Calculated properties

cubic perovskite barium iridate by LAK → spin moment of Ir 0.42 μB